DFT results

With PBEsol, we obtain for zinc- and tungsten-codoped wurtzite GaN, with 25% and 8.33% of cation sites occupied, respectively (stress-free, one quasi-random Ga32Zn12W4N48 cell) (remark: not checked against measurements) a lattice constant a of 3.223 Å and a lattice constant c of 5.231 Å.

With r²SCAN+rVV10, we obtain for a free-standing (010) slab of polar orthorhombic (Pca21) Hf0.5Zr0.5O2 with 6 cation layers (polar axis c, Hf and Zr in alternate planes, in-plane lattice relaxed, with areas as cut, bare) (remark: not checked against measurements) a spacing between cation layers 1 and 2 (counted from the surface, mean of both faces) of 2.261 Å, a spacing between cation layers 2 and 3 (counted from the surface, mean of both faces) of 2.701 Å and a spacing between cation layers 3 and 4 (counted from the surface, mean of both faces) of 2.324 Å.

Calculations on the gas-phase dissociative ionization e⁻ + Ir(PMe3) → Ir + PMe3⁺ + 2 e⁻ with CCSD(T)//ωB97X-D3(BJ) (remark: not checked against measurements; includes a large, rough spin-orbit shift) yield a thermochemical threshold energy at 0 K of 10.69 eV.

With r²SCAN on HSE06 geometries, we obtain for the O-vacancy pair (O_C–V_Si) in 4H-SiC (P63mc) (4H polytype, charge +1, spin 3/2, on the hexagonal site of C and the quasi-cubic site of Si, about Cs symmetry, nucleus: Si with 4 C at 1.83 to 1.89 Å, 1.83 Å from the atom with the most spin, mean of 2 alike) (remark: a state with opposed spins is lower; not HSE06's ground state; the isotropic part lacks core polarization) an isotropic ²⁹Si hyperfine coupling a of 11.3 MHz and an axial ²⁹Si hyperfine coupling b (A∥ = a + 2b) of 0.18 MHz.

Calculations on the gas-phase reaction TeH(OtBu) → TeH + OtBu with CCSD(T)//PBE0-D3(BJ) (remark: not checked against measurements; spin-orbit coupling is treated only roughly) yield a bond dissociation enthalpy at 298 K of 211.9 kJ/mol.

Calculations on an O atom (bonded to 2 In, 1 Ga and 1 Zn; 2.96 Å from the defect) at interstitial H (charge -1; as H on metal; nearest metals Zn at 1.7 Å, Zn at 1.8 Å, Zn at 2.9 Å, In at 3.0 Å and Ga at 3.6 Å) in underdense amorphous InGaZnO4 of density 5.24 g/cm³ with LAK on r²SCAN geometries (remark: such values missed their lab check; a learned potential made the glass; usually not the lowest form at this charge; includes a lasting rearrangement of the glass; the sign means little, as η is near 1) yield a quadrupole coupling C_Q of ¹⁷O of -2.07 MHz.

With HSE06-D3(BJ)//r²SCAN+rVV10, we obtain for the reaction Ge (second layer) + Si (top layer) → Ge (top layer) + Si (second layer) (direct exchange between the top two layers; the two bonded atoms swap places directly, with no adatom or vacancy to help) on H/Si(001)-(2×1) with ε∥ = −3.0% (2.22 nm² cell) (remark: not checked against measurements) a reaction energy of 0.08 eV.

With HSE06 on r²SCAN geometries, we obtain for an O atom (neighbours Zn at 1.91 Å (which has 4 O), Zn at 1.95 Å (3 O), Zn at 1.97 Å (4 O), Zn at 2.11 Å (4 O); 2.5 Å from the defect) at an O vacancy holding two H (charge +1; as two H on metals; the missing O was bonded to 1 In and 3 Zn; nearest metals Zn at 1.7 Å, In at 1.9 Å, Zn at 2.2 Å, Zn at 2.7 Å and In at 3.2 Å) in In-Zn-O in the amorphous phase (In:Zn at. ratio 1:2) (remark: a learned potential made the glass; this form is never the stable one in HSE06) an isotropic ¹⁷O hyperfine coupling of -23.4 MHz, a principal ¹⁷O hyperfine value (smallest in size) of -8.2 MHz, a principal ¹⁷O hyperfine value (middle in size) of -8.5 MHz and a principal ¹⁷O hyperfine value (largest in size) of -53.5 MHz.

Calculations on the gas-phase dissociation Ge(NMe2) → Ge + NMe2 with B2GP-PLYP-D3(BJ)//ωB97X-D3(BJ) (remark: not checked against measurements; an atom's spin-orbit lowering may be too small) yield a bond dissociation energy at 0 K of 3.27 eV.

With r2SCAN, we obtain for Mg at the Σ13 (510)[001] symmetric tilt grain boundary in bcc Mo (substituting for Mo 3.0 Å from the boundary plane, one solute atom per 0.76 nm²) (remark: this method missed its lab check) a segregation energy from a substitutional site in bulk Mo (negative if bound) of 0.12 eV.

Calculations on the reaction [C6H3N3]H* + RuO4 → [C6H3N3]ORuO2(OH)* at a full inhibitor layer of benzotriazole (bound by benzotriazole → C6H4N3* + ½ H2; 5.0 per nm²) on clean (100)-oriented TiN surface (1.78 nm² cell) with optB88-vdW//r²SCAN+rVV10 (remark: not checked against measurements; from a constrained structure, not a true saddle; the true top may be higher) yield a transition-state energy (relative to the separated reactants) of -0.12 eV.

With r²SCAN+rVV10, we obtain for the etch step *SnF + HF(g) → *SnF-F + H (on 1 O) (HF splitting its H-F bond) on fluorinated rutile SnO2(110), with 4.7 terminal F and 4.7 bridging F per nm² (1.29 nm² cell) (remark: sensitive to the slab's thickness; charges from the smooth valence density) a total Bader charge of the atoms that came from the gas (at the transition state) of -0.02 e and a total Bader charge of the atoms that came from the gas (with the products adsorbed) of 0.02 e.

With r²SCAN+rVV10, we obtain for a stack of 5 WS2 monolayers arranged as AbA CaC AcA CbC BcB (sites lettered from the bottom, anions in capitals) (remark: not checked against measurements) a valence band maximum relative to the vacuum above (at Γ) of -5.358 eV, a share of the valence band maximum on layer 1 from the bottom of 5 %, a share of the valence band maximum on layer 2 from the bottom of 19 %, a share of the valence band maximum on layer 3 from the bottom of 34 %, a share of the valence band maximum on layer 4 from the bottom of 34 % and a share of the valence band maximum on layer 5 from the bottom of 9 %.

With HSE06, we obtain for a Ca interstitial in AlN (in the lowest form on its migration path) (remark: not checked against measurements) a relaxation volume (charge +2, Fermi level at the valence band top) of 19.3 Å³ and a relaxation volume (charge +2, Fermi level at the conduction band bottom) of 33.3 Å³.

With r²SCAN+rVV10, we obtain for MeOH adsorbed on hydroxylated monoclinic HfO2(-111), with 2.3 terminal OH and 2.3 bridging OH per nm² (coverage 0.76 per nm², intact) (remark: not checked against measurements) an adsorption energy (negative if bound) of -1.45 eV.

Calculations on gaseous ZnH(tBu) (name: (tert-butyl)hydridozinc) with ωB97X-D3(BJ) yield a Zn-H distance (center to ligand) of 1.546 Å, a Zn-C distance (center to ligand) of 1.972 Å and a C-Zn-H angle of 180 degrees.

With HSE06, we obtain for interstitial Mo in zinc-blende CdS (F-43m) (remark: a lower state may be missing; a charge may not be stable; a further charge may be stable; this method missed its lab check) a highest stable charge of 4 e.

Calculations on FE KNbO3 (tetragonal, P4mm, (001) orientation) between the Ni-terminated faces of two NiAl(001) electrodes shorted together (17 cation planes thick, ending in NbO2, CsCl-type NiAl strained to fit the film, abrupt single-domain model, planes counted from the interface that the polarization points away from) with r²SCAN+rVV10 (remark: not checked against measurements) yield an out-of-plane polar cation-anion offset in cation plane 7 of 0.13 Å, an out-of-plane polar cation-anion offset in cation plane 8 of 0.08 Å, an out-of-plane polar cation-anion offset in cation plane 9 of 0.13 Å, an out-of-plane polar cation-anion offset in cation plane 10 of 0.08 Å, an out-of-plane polar cation-anion offset in cation plane 11 of 0.12 Å and an out-of-plane polar cation-anion offset in cation plane 12 of 0.07 Å.

With ωB97M-V//ωB97X-D3(BJ), we obtain for the prereaction complex in the gas-phase formation of Mo(NHSi(OSiH3)3)(OH)Cl4 from MoOCl4 and Si(NH2)(OSiH3)3 (singlet; second reactant: a molecular model of an amino group on oxide; surface modeled: silicon oxynitride) (remark: not checked against measurements) an enthalpy at 298 K relative to the separated reactants of -58.2 kJ/mol.

Calculations on a vacancy on the Hf sublattice in hafnon (HfSiO4) (charge +2, spin 1, about C2 symmetry, nucleus: O with 1 Si at 1.60 Å and 2 Hf at 2.14 to 2.29 Å, 2.78 Å from the atom with the most spin, mean of 2 alike) with r²SCAN on HSE06 geometries (remark: the state is in doubt) yield a quadrupole coupling eQVzz/h of ¹⁷O of -2.57 MHz and a net spin on the atom (in its Voronoi cell) of 0.034 electrons.

With ωB97M-V//ωB97X-D3(BJ), we obtain for the SH⁻ + Ta(SH)3 fragmentation channel in DEA to gaseous Ta(SH)4 (remark: not checked against measurements; a ground state's spin is unsure) a thermochemical threshold energy at 0 K of 1.39 eV.

With a collision-limit estimate on r²SCAN-D4//PBE0-D3(BJ), we obtain for the gas-phase reaction [GaCl2(NEt2)]2 → 2 GaCl2(NEt2) (remark: not checked against measurements) a log10 of an upper bound on the high-pressure rate constant in s⁻¹ (200 °C) of -4.4, a log10 of an upper bound on the high-pressure rate constant in s⁻¹ (300 °C) of 0.0 and a log10 of an upper bound on the high-pressure rate constant in s⁻¹ (400 °C) of 3.0.

Calculations on BaMg2Si2 (I4/mmm) (r2SCAN structure) with PBEsol yield a mean Fermi velocity of 5.18 ×10⁵ m/s.

Calculations on the gas-phase reaction Ba(thd)2 → Ba(thd) + thd (thd: 2,2,6,6-tetramethyl-3,5-heptanedionato) with a collision-limit estimate on ωB97M-V//PBE0-D3(BJ) (remark: not checked against measurements) yield a log10 of an upper bound on the high-pressure rate constant in s⁻¹ (200 °C) of -32.9, a log10 of an upper bound on the high-pressure rate constant in s⁻¹ (300 °C) of -23.4 and a log10 of an upper bound on the high-pressure rate constant in s⁻¹ (400 °C) of -16.7.